DFT results

DFT-HSE06 gives F on O's site in amorphous In-Ga-Zn oxide (In:Ga:Zn = 2:1:3) (remark: a learned potential made the glass; not checked against measurements; a lower hop is often missed; one hop doesn't show how mobile it is) a σ over sites of the minimum single-hop migration barrier, F at q = +1 of 0.79 eV.

optB86b-vdW gives a bilayer of ZrSSe (S-Zr-Se from the bottom) on SnSe2 in AbC AbC stacking (sites lettered from the bottom, anions in capitals, strained to a common lattice) (remark: not checked against measurements) a potential step ΔV (upper minus lower vacuum) of -32.5 mV, an interlayer shear mode frequency in the rigid-layer approximation of 15.3 cm⁻¹ and a layer-breathing mode (LBM) frequency for rigid layers of 31.5 cm⁻¹.

r2SCAN+rVV10 with HSE06 band edges predicts that Mn_i in wurtzite CdS [No. 186] (remark: a lower state may be missing; less sure for a partly filled d or f shell) has a charge-state transition level (2+/+) referenced to the VBM of 1.96 eV and a charge-state transition level (2+/+) under the CBM of 0.26 eV.

DFT-r2SCAN gives an O atom (bonded to 2 In and 2 Ga; to 2 In and 1 Ga without the defect; 3.68 Å from the defect) at interstitial H (charge -1; as H on metal; nearest metals In at 1.8 Å, In at 2.0 Å, Ga at 2.4 Å, Ga at 3.3 Å and Ga at 3.6 Å) in amorphous In-Ga mixed oxide with a molar In-to-Ga ratio of 2:1 (remark: not checked against measurements; a learned potential made the glass; usually not the lowest form at this charge; without the cell's charged background, about 0.2 eV higher per unit of positive charge; with the core hole its sign may differ) an initial-state chemical shift of the O 1s binding energy from its mean in the defect-free film of 0.84 eV and a ΔEB(O 1s, initial state) with respect to the same site in the defect-free cell of 0.78 eV.

ωB97M-V/SMD//B3LYP-D4 predicts that aqueous-phase scission of the zirconium–oxygen bond in Zr(OH)2F-OZr(OH)3 (a molecular model for ZrO2) by the OH⁻ ion (3 extra explicit H2O, [etchant] = 1 M, hydrolysis pathway) (remark: this method missed its lab check; the metal has fewer neighbors than in many solids, so may react far more easily than its film; the metal may hold too few waters; ωB97M-V's barriers on metals are below measured ones; forms with a further bridge, which can be much lower, were left out) has an activation free energy at 25 °C (largest rise from the reactants or any earlier minimum) of 51.5 kJ mol⁻¹ and a log₁₀(k_TST/s⁻¹) per bond (25 °C, [etchant] = 1 M) of 3.8.

harmonic transition-state theory on r2SCAN+rVV10//rev-vdW-DF2 gives the reaction Ru(cymene)(chd)* + O* → Ru(cymene)* + cyclo[CH(O)CH2CH2CHCHCH]* on Ru(10-15) precovered with 5.9 O per nm² (1.69 nm² cell, chd: 1,3-cyclohexadiene, cymene: p-cymene) (remark: the same calculation in rev-vdW-DF2 missed its lab check on clean surfaces' barriers; the layer rearranges into a higher form than its reference, and a lower one may exist; an adsorbate's ring lies on the surface, and has nearly left its metal; an adsorbed state may be short-lived; it may split as it lands; the barrier may be far too high, as the path may not begin at the reactant's lowest pose; the search may have missed a lower arrangement of the layer; a lower path, on which other bonds change too, may exist; an earlier saddle may be higher; may be too fast, as any rise to the separated fragments isn't counted) a log10 of the forward reaction rate per site in s⁻¹ at unit coverages and 200 °C of -13.3, a log10 of the forward reaction rate per site in s⁻¹ at unit coverages and 300 °C of -8.4 and a log10 of the forward reaction rate per site in s⁻¹ at unit coverages and 400 °C of -4.9.

rev-vdW-DF2 gives an ordered monolayer of the amine C4H11N (R-NH2 → RNH2*, R = butyl) on rutile TiO2, clean (110) surface (coverage 5.23 molecules nm⁻², 2 per surface cell) (remark: not checked against measurements; sensitive to the slab's thickness; not every molecule is bonded to the surface) a reaction energy per molecule relative to the uncoated surface and gas-phase molecules (negative = favorable) of -1.22 eV and an energy change per unit area on reaction of the gas with the uncoated surface (negative if energy is released) of -6.4 eV/nm².

r2SCAN+rVV10//rev-vdW-DF2 gives the reaction Sc(N(CH3)2)3(g) + SiH2Cl2(g) → ScSi(s) + 3 CH3NCH2(g) + 3/2 H2(g) + 2 HCl(g) (remark: this method missed its lab check, putting depositions too far uphill) a ΔEel for the reaction of 4.65 eV, a ΔrG at 200 °C, pi = 1 bar for every gas of 1.29 eV, a ΔrG at 300 °C, pi = 1 bar for every gas of 0.69 eV and a ΔrG at 400 °C, pi = 1 bar for every gas of 0.09 eV.

HSE06 on r2SCAN geometries predicts that ordered Sb-for-As substitution (1 per 8 As sites) in GaAs [No. 216] (Ga8As7Sb (F-43m), uncharged cell, stretched in the [111] direction with all other strains free to relax) (remark: not checked against measurements; a rough estimate, from a coarse k-mesh; earlier instabilities weren't tested) has an estimated ideal tensile strength σ_ideal at the r2SCAN peak-stress strain of 12.2 GPa.

rev-vdW-DF2 predicts that Al(iPr-amd)I2 on the Al-terminated Ni2Al3(10-11) surface (iPr-amd: N,N'-diisopropylacetamidinate) (remark: some starts fell apart, so it may be short-lived) has a shortest Al(adsorbate)–Al(surface) bond length of 2.46 Å, a d_min(C–Al), adsorbate C to surface Al of 2.10 Å, a d_min(N–Al), adsorbate N to surface Al of 2.09 Å, a d_min(I–Al), adsorbate I to surface Al of 2.79 Å, a d_Al–C of the adsorbed species of 2.49 Å and a longest C-C bond length in the adsorbate of 1.54 Å.

RPBE//r2SCAN+rVV10 predicts that the etch step *Zn + *OH + HF(g) → *Zn-F + H2O(g) (HF turning OH into H2O, with its F going to Zn; once the site has reacted with 1 HF) on clean a-InGaZnO4 (cell area 1.16 nm²) (remark: not checked against measurements; a barrierless path may exist; one patch of a glass that a learned potential made; the saddle may be that of another motion) has an energy barrier from the adsorbed state of 0.43 eV.

rev-vdW-DF2 gives the reaction Zr(CH3)Cp2* → Zr(CH3)(Cp)* + (Cp)* on Al-terminated D023-ZrAl3(110) (remark: this method missed its lab check; the barrier may be far too high, as the path may not begin at the reactant's lowest pose) an energy barrier for the surface reaction from the adsorbed initial state of 0.82 eV.